Calculations on the Mg-Au-In compound Mg₃AuIn (space group Pm-3m) with DFT-r2SCAN yield an average QTAIM charge of Mg of 1.47 e, an average QTAIM charge of Au of -2.75 e and an average QTAIM charge of In of -1.67 e.

Calculations on Cs₂NaAlAs₂ (cesium sodium aluminum arsenide) (space group Ibam) with r2SCAN+rVV10 yield an average QTAIM charge of Cs of 0.68 e, an average QTAIM charge of Na of 0.79 e, an average QTAIM charge of Al of 1.93 e and an average QTAIM charge of As of -2.05 e.

With DFT-r2SCAN, we obtain for the Sc-Ir-Ga compound Sc₃Ir₂Ga₉ (space group Immm) an average QTAIM charge of Sc of 1.53 e, an average QTAIM charge of Ir of -1.38 e and an average QTAIM charge of Ga of -0.20 e.

With r2SCAN+rVV10, we obtain for Co₃RhSe₈ (cobalt rhodium selenide) (space group C2/m) an average QTAIM charge of Co of 0.53 e, an average QTAIM charge of Rh of 0.27 e and an average QTAIM charge of Se of -0.23 e.

Calculations on SrCaAl2 (space group Amm2) with DFT-r2SCAN yield an average QTAIM charge of Sr of 1.29 e, an average QTAIM charge of Ca of 1.33 e and an average QTAIM charge of Al of -1.31 e.

With DFT-r2SCAN, we obtain for Rh₅Ge₂As (space group Pbam) an average QTAIM charge of Rh of -0.24 e, an average QTAIM charge of Ge of 0.49 e and an average QTAIM charge of As of 0.21 e.

With r2SCAN+rVV10, we obtain for CdC₁₀N₂H₈I₂ (space group Cmmm) an average QTAIM charge of N of -1.34 e, an average QTAIM charge of H of 0.08 e, an average QTAIM charge of Cd of 1.05 e, an average QTAIM charge of C of 0.21 e and an average QTAIM charge of I of -0.57 e.

With r2SCAN+U, we obtain for Li₃Mn(PO₄)₂ (space group C2/c) an average QTAIM charge of Li of 0.91 e, an average QTAIM charge of Mn of 1.93 e, an average QTAIM charge of P of 3.87 e and an average QTAIM charge of O of -1.55 e.

Calculations on Tl₂AgHgCl₆ (thallium silver mercury chloride) (space group C2/m) with r2SCAN+rVV10 yield an average QTAIM charge of Tl of 0.78 e, an average QTAIM charge of Ag of 0.83 e, an average QTAIM charge of Hg of 0.91 e and an average QTAIM charge of Cl of -0.55 e.

With DFT-r2SCAN, we obtain for Cd₄GeS₆ (space group Cc) an average QTAIM charge of Cd of 0.97 e, an average QTAIM charge of Ge of 1.45 e and an average QTAIM charge of S of -0.89 e.

Calculations on Hf₂TiNi₂Rh₂As₄ (space group Pm) with DFT-r2SCAN yield an average QTAIM charge of Hf of 1.73 e, an average QTAIM charge of Ti of 1.43 e, an average QTAIM charge of Ni of -0.22 e, an average QTAIM charge of Rh of -0.69 e and an average QTAIM charge of As of -0.77 e.

With DFT-r2SCAN, we obtain for the Ga-Sn compound Ga₂Sn₃ (space group R-3c) an average QTAIM charge of Ga of -0.11 e and an average QTAIM charge of Sn of 0.07 e.

With DFT-r2SCAN, we obtain for Mn2Al (space group Cmcm) an average QTAIM charge of Mn of -0.18 e and an average QTAIM charge of Al of 0.37 e.

Calculations on C₂₀H₄₀Cl₂CoN₈O₆ (space group P-1) with r2SCAN+rVV10 yield an average QTAIM charge of N of -1.32 e, an average QTAIM charge of H of 0.23 e, an average QTAIM charge of Co of 1.40 e, an average QTAIM charge of C of 0.44 e, an average QTAIM charge of O of -1.25 e and an average QTAIM charge of Cl of -0.77 e.

With DFT-r2SCAN, we obtain for CaZrS₃ (calcium zirconium sulfide) (space group Pnma) an average QTAIM charge of Ca of 1.53 e, an average QTAIM charge of Zr of 2.19 e and an average QTAIM charge of S of -1.24 e.

With r2SCAN+rVV10, we obtain for TiSe₂ (titanium selenide) (space group P6₃mc) an average QTAIM charge of Ti of 1.71 e and an average QTAIM charge of Se of -0.86 e.

Calculations on V₉O₁₇ (vanadium oxide) (space group P1) with r2SCAN+U yield an average QTAIM charge of V of 2.16 e and an average QTAIM charge of O of -1.15 e.

Calculations on the Sc-Mg-Rh compound ScMg₅Rh₆ (space group Cmmm) with DFT-r2SCAN yield an average QTAIM charge of Sc of 1.55 e, an average QTAIM charge of Mg of 1.58 e and an average QTAIM charge of Rh of -1.58 e.

Calculations on ScHf2Zn3 (space group P4/mmm) with DFT-r2SCAN yield an average QTAIM charge of Sc of 1.43 e, an average QTAIM charge of Hf of 1.06 e and an average QTAIM charge of Zn of -1.18 e.

With r2SCAN+rVV10, we obtain for Hg3PaS2Cl6 (space group C2/m) an average QTAIM charge of Hg of 0.70 e, an average QTAIM charge of Pa of 2.50 e, an average QTAIM charge of S of -0.40 e and an average QTAIM charge of Cl of -0.64 e.

Calculations on Ga₄SnO₈ (gallium tin oxide) (space group C2/m) with DFT-r2SCAN yield an average QTAIM charge of Ga of 1.99 e, an average QTAIM charge of Sn of 2.60 e and an average QTAIM charge of O of -1.32 e.

With DFT-r2SCAN, we obtain for Ba2Rh4InSn (space group P-3m1) an average QTAIM charge of Ba of 1.26 e, an average QTAIM charge of Rh of -0.73 e, an average QTAIM charge of In of 0.29 e and an average QTAIM charge of Sn of 0.09 e.

With r2SCAN+U, we obtain for Cs₂AcPuO₆ (cesium actinium plutonium oxide) (space group Fm-3m) an average QTAIM charge of Cs of 0.84 e, an average QTAIM charge of Ac of 2.32 e, an average QTAIM charge of Pu of 2.75 e and an average QTAIM charge of O of -1.13 e.

With r2SCAN+rVV10, we obtain for CsTbS₂ (cesium terbium sulfide) (space group P6₃/mmc) an average QTAIM charge of Cs of 0.78 e, an average QTAIM charge of Tb of 1.97 e and an average QTAIM charge of S of -1.37 e.

Calculations on NiIr₅S₈ (nickel iridium sulfide) (space group F-43m) with DFT-r2SCAN yield an average QTAIM charge of Ni of 0.50 e, an average QTAIM charge of Ir of 0.53 e and an average QTAIM charge of S of -0.40 e.

With r2SCAN+rVV10, we obtain for NiC₂N₂H₄S₄ (space group P2₁/c) an average QTAIM charge of Ni of 0.58 e, an average QTAIM charge of C of 0.21 e, an average QTAIM charge of N of -1.31 e, an average QTAIM charge of H of 0.47 e and an average QTAIM charge of S of -0.07 e.

Calculations on Sr₄CrTa₃O₁₂ (strontium chromium tantalum oxide) (space group Im-3m) with r2SCAN+U yield an average QTAIM charge of Sr of 1.63 e, an average QTAIM charge of Cr of 1.85 e, an average QTAIM charge of Ta of 2.74 e and an average QTAIM charge of O of -1.38 e.

Calculations on Cu₂TiSe₃ (copper titanium selenide) (space group P2₁/m) with r2SCAN+rVV10 yield an average QTAIM charge of Cu of 0.28 e, an average QTAIM charge of Ti of 1.62 e and an average QTAIM charge of Se of -0.73 e.

Calculations on Cs₄MoF₇ (cesium molybdenum fluoride) (space group C2/m) with r2SCAN+U yield an average QTAIM charge of Cs of 0.91 e, an average QTAIM charge of Mo of 2.15 e and an average QTAIM charge of F of -0.83 e.

With DFT-r2SCAN, we obtain for the La-Mg-Pd compound LaMg₂Pd₂ (space group I4/mmm) an average QTAIM charge of La of 1.54 e, an average QTAIM charge of Mg of 1.44 e and an average QTAIM charge of Pd of -2.20 e.

Calculations on CdAt₂ (space group P-3m1) with r2SCAN+rVV10 yield an average QTAIM charge of Cd of 0.77 e and an average QTAIM charge of At of -0.39 e.

With r2SCAN+rVV10, we obtain for C₂H₁₀BGa (space group P2₁2₁2₁) an average QTAIM charge of Ga of 1.34 e, an average QTAIM charge of B of 1.80 e, an average QTAIM charge of C of -0.45 e and an average QTAIM charge of H of -0.22 e.